Computed values

(101) surface of α-cristobalite SiO2 with 4.9 Q³ silanols per nm², reaction O-H* + La(iPrCp)3 → O-La(iPrCp)2* + iPrCpH (first ligand exchange), 1.63 nm² cell | rev-vdW-DF2//r2SCAN+rVV10 (remark: not checked against measurements) | adsorption energy before reaction (negative if bound): -1.58 eV | reaction energy (from the separated reactants to the separated products): -0.35 eV | reaction energy (from the separated reactants to the separated products, at the best site found): -1.02 eV | reaction energy (from the separated reactants to the adsorbed products, before desorption): -1.51 eV | desorption energy of the gaseous product: 1.16 eV